Sr2CP2Cl2 (C2/m), under biaxial strain of -3% in the (001) plane by DFT (PBE) => lowest optical phonon at the zone centre (negative if imaginary) 50.40 cm⁻¹
alpha-BeCl2 (Ibam) by r2SCAN+D3(BJ) => lowest optical phonon at the zone centre (negative if imaginary) 78.66 cm⁻¹
ordered Cd0.5Zn0.5S (Pmc2_1) by DFT (PBE) => lowest optical phonon at the zone centre (negative if imaginary) 45.47 cm⁻¹
ordered InP0.5As0.5 (R3m) by PET-OMat-S (machine-learned potential) => lowest optical phonon at the zone centre (negative if imaginary) 37.91 cm⁻¹
InAlPSb (Pmm2) by PET-OMat-S (machine-learned potential) => lowest optical phonon at the zone centre (negative if imaginary) 65.15 cm⁻¹
In3GaSe3S (P3m1), under biaxial strain of -1.5% in the (0001) plane by r2SCAN+rVV10 => lowest optical phonon at the zone centre (negative if imaginary) 17.96 cm⁻¹
Na2CuBr3 (P-3m1) by PBE+D3(BJ) => lowest optical phonon at the zone centre (negative if imaginary) 54.14 cm⁻¹
ZrSiS (P4/nmm), under biaxial strain of -2.4% in the (001) plane by DFT (PBEsol) => lowest optical phonon at the zone centre (negative if imaginary) 138.1 cm⁻¹
PbAl2HfO6 (R32) by SevenNet-0 (machine-learned potential) => lowest optical phonon at the zone centre (negative if imaginary) -231.2 cm⁻¹
SbNbO4 (P2_1/c), initial space group P-1 by DFT (PBEsol) => lowest optical phonon at the zone centre (negative if imaginary) 51.42 cm⁻¹, mean electronic relative permittivity 6.168, long-wavelength refractive index (mean over directions) 2.484 [lab value: SbNbO4 (stibiocolumbite, Pna21): refractive index = 2.42 (at 589 nm, least principal value)]
GeSb2Se4 (I-4m2) by RPBE => lowest optical phonon at the zone centre (negative if imaginary) -127.9 cm⁻¹
AlInO3 (R3c) by DFT (PBEsol) => lowest optical phonon at the zone centre (negative if imaginary) 144.9 cm⁻¹, mean electronic relative permittivity 4.213
Nb2ZrTiO8 (P-42m) by DFT (PBE) => lowest optical phonon at the zone centre (negative if imaginary) 46.87 cm⁻¹
HgZnSTe (R3m), under 2 GPa pressure by PET-MAD-S 1.6 (machine-learned potential) => lowest optical phonon at the zone centre (negative if imaginary) 34.22 cm⁻¹
KNaSe (F-43m), fixed RbNaSe cell by SCAN => lowest optical phonon at the zone centre (negative if imaginary) 90.45 cm⁻¹
B2NP (P-3m1) by GFN1-xTB (tight binding) => lowest optical phonon at the zone centre (negative if imaginary) 12.30 cm⁻¹